First-principles data

Calculations on the surface reaction CH₃OH* → CH₃* + OH* on the (0001) facet of Ru precovered with 2.5 acac nm⁻² (1.59 nm² cell, acac: acetylacetonate) with optB88-vdW//rev-vdW-DF2 (remark: not checked against measurements) yield a reaction energy for separately adsorbed reactants and products of -0.89 eV.
With harmonic transition-state theory on r2SCAN+rVV10//rev-vdW-DF2, we obtain for the reaction SiCl4* → SiCl3* + Cl* on Si-terminated IrSi(011) (axes b < a < c) precovered with 5.1 F per nm² (1.57 nm² cell) (remark: the same calculation in rev-vdW-DF2 missed its lab check on clean surfaces' barriers; the barrier may be too high, as the path starts above the reactants' lowest state; the surface itself rearranges; the layer rearranges into a higher form than its reference, and a lower one may exist; may be too fast, as any rise to the separated fragments isn't counted) a log10(k_f/s⁻¹) at 200 °C of -11.3, a log10(k_f/s⁻¹) at 300 °C of -7.3, a log10(k_f/s⁻¹) at 400 °C of -4.4 and a log10 γ (reaction probability per gas-phase collision with the surface, no blocking by the layer, 300 °C) of -18.6.
With TASK on r2SCAN+rVV10 geometries, we obtain for γ-InSe (R3m) with 6.25 % of the Se atoms substituted by P, i.e. 1.1×10²¹ P per cm³ (bulk layered crystal, periodic array of neutral dopants, site beside 3 In (in its layer's lower half, along z), at the undoped r2SCAN+rVV10 lattice, site symmetry 3m, no spin-orbit coupling) (remark: not checked against measurements; another form is close in energy, and other methods may prefer it) an E_VBM − E_F (pristine host, rigid bands, equal hole concentration) of 0.483 eV and a DOS(E_F) of the pristine host under equivalent rigid-band hole doping of 3.9e+21 per eV per cm³.
With transition-state theory on r2SCAN+rVV10, we obtain for the etch step Cl(g) → Cl (on the site's own Si), with the surface's Si-Si and Si-Si (the named bond) parted, and Si-Cl formed (the first reaction of Cl• near the Si-Si back bond of (*Si)2SiCl2; once the site has reacted with 1 Cl2) on (111) surface of silicon with one Cl atop every top-layer Si atom (1.15 nm² cell) (remark: this method missed its lab check on barriers; an adsorbed atom starts beneath the surface; another bond may react more easily; includes the strain of a crowded layer; semilocal DFT tends to lower or remove radicals' barriers) a log10 of the rate constant (s⁻¹) from the adsorbed state at 25 °C of 7.4, a log10 of the rate constant (s⁻¹) from the adsorbed state at 250 °C of 9.4 and a log10 of the rate constant (s⁻¹) from the adsorbed state at 600 °C of 10.5.
Calculations on the reaction Al(CH3)(Cp)* → Al(Cp)* + CH3* on Al-terminated NiAl(100) with r2SCAN+rVV10//rev-vdW-DF2 (remark: this method puts whole depositions too far uphill; an adsorbate's ring lies on the surface, and has nearly left its metal) yield a reaction energy for separately adsorbed reactants and products of -0.47 eV.
With HSE06 hybrid DFT, we obtain for the (F_O–La_Hf) defect complex in m-hafnium dioxide (charge +1, spin 1/2, on the O site with 3 Hf at a mean 2.08 Å, about C1 symmetry, nucleus: F with 2 Hf at 2.08 to 2.23 Å and 1 La at 2.32 Å, part of the defect, 3.11 Å from the atom with the most spin) a Voronoi spin population of the atom of 0.000 electrons.
With DD-r2SCAN, we obtain for Te on O's site in bixbyite In2O3 (space group Ia-3) (net spin 0 μB at charge +6 and 1 μB at charge +5, in a metastable form at charge +6) (remark: it has rearranged away from the named sites; a lower state was found; one charge is never the lowest (negative U); an unsure charge correction; from an extrapolated curve; such values missed their lab check) a relaxation energy in charge state +5, from the equilibrium geometry of charge state +6 of 2.23 eV.
With PBEsol with a finer k-mesh on r2SCAN+rVV10 geometries, we obtain for a shorted Al₀.₇₅Y₀.₂₅N thin-film capacitor (wurtzite structure, (0001) orientation) with ZrB₂(0001) electrodes terminated by boron (8 cation planes thick, ordered alloy with zigzag chains of the rarer cation, AlB2-type ZrB2 strained to fit the film, abrupt single-domain model) (remark: the same calculation in HSE06 missed its lab check; the electrode is strained by up to 5.6%) a φ_Bn at the interface where P points from the electrode into the film of 0.73 eV, an n-type Schottky barrier with polarisation pointing towards the interface of 1.69 eV, a Schottky barrier for holes Φ_Bp (P away from the contact) of 1.99 eV and a hole Schottky barrier height with polarization pointing toward the interface of 1.03 eV.
With r2SCAN meta-GGA, we obtain for Si diffusion along the coincidence interface of Ru(0001) with Si-terminated 3C-SiC(111) (matched at 4:3 surface cells, rotated by 30°, SiC strained by 1.4% and 1.4%) (remark: this method missed its lab check; an idealized interface) a segregation energy from the energetically most favorable site in bulk ruthenium (negative if exothermic) of -0.53 eV.
With LAK on r2SCAN geometries, we obtain for a Ga atom (bonded to 4 O and 1 H; to 5 O without the defect; 1.77 Å from the defect) at an O vacancy holding two H (charge 0; as two H on metals; the missing O was bonded to 1 In, 1 Ga and 1 Zn; nearest metals Zn at 2.1 Å, Ga at 2.2 Å, In at 2.6 Å, Ga at 2.8 Å and Zn at 3.1 Å) in amorphous indium gallium zinc oxide with an atomic ratio of In:Ga:Zn = 1:4:1 (remark: such values missed their lab check; a learned potential made the glass) a C_Q(⁷¹Ga) of 11.2 MHz.
With r2SCAN meta-GGA, we obtain for a free-standing 0.8 nm diameter [110] nanowire of Al2Sc (space group Fd-3m) (15 atoms per repeat, as Al10Sc5) a broken-bond fraction of the ideal bulk-truncated structure (bulk bonds ≤ 3.76 Å) of 37 % and a ratio of undercoordinated to total atoms N_uc/N_tot for the ideal bulk truncation of 93 %.
Calculations on an O atom (bonded to 3 In; 2.38 Å from the defect) at interstitial H (charge +1; as a hydroxyl; nearest metals In at 2.5 Å, Ga at 2.7 Å, In at 2.7 Å, In at 2.8 Å and Ga at 2.9 Å) in amorphous In-Ga oxide (In:Ga = 1:1) with r2SCAN meta-GGA (remark: such values missed their lab check; a learned potential made the glass) yield a C_Q (e²qQ/h) of ¹⁷O of 4.18 MHz and a η (EFG) of 0.26.
Calculations on a Zn atom (bonded to 4 O; 3.10 Å from the defect) at interstitial H (charge -1; as a hydroxyl; nearest metals Zn at 2.4 Å, Zn at 2.4 Å, In at 2.6 Å, Zn at 2.7 Å and In at 2.9 Å) in amorphous ternary oxide containing indium and zinc in a mole ratio of 1 to 5 with r2SCAN meta-GGA (remark: not checked against measurements; a learned potential made the glass; it may ionize in a larger cell; metals trap two of the electrons, and in HSE06 such forms are almost never as stable as charge +1; without the cell's charged background, about 0.2 eV higher per unit of positive charge; with the core hole its sign may differ) yield an initial-state Zn 1s core-level binding energy shift relative to the Zn average in the defect-free film of -0.30 eV and an initial-state Zn 1s core-level binding energy shift relative to the same atom in the defect-free structure of -0.38 eV.
With r2SCAN meta-GGA, we obtain for the (P_Si–V_Si) defect complex in low quartz (silicon dioxide) (net spin 1 μB at charge 0 and 0 μB at charge -1, in a metastable form at charge 0) (remark: other motions may carry the capture; one vibration describes it poorly; such barriers missed their lab check, and real ones can be far lower) a non-radiative hole-capture barrier by Marcus theory, starting from charge state -1 of 0.02 eV.
Calculations on the gas-phase protolysis TaHCp2(OH)2 + H2O → TaCp2(OH)3 + H2 with r2SCAN-D4//ωB97X-D3(BJ) (remark: the same calculation in ωB97M-V missed its lab check on activation energies) yield a 298 K activation enthalpy for the singlet channel measured from the separated-reactant asymptote of 45.4 kJ mol⁻¹.
Calculations on the (Te_P–V_P) defect complex in zincblende gallium(III) phosphide (space group F4̄3m, No. 216) (charge +1, spin 1/2, about C1 symmetry, nucleus: P with 4 Ga at 2.33 to 2.37 Å, 2.37 Å from the atom with the most spin) with HSE06 hybrid DFT (remark: this charge is never the stable one; the isotropic part lacks core polarization) yield an eigenvalue of A(³¹P) closest to zero of 88.3 MHz, a median-magnitude eigenvalue of A(³¹P) of 91.7 MHz and a ³¹P principal hyperfine coupling constant (largest in magnitude) of 145 MHz.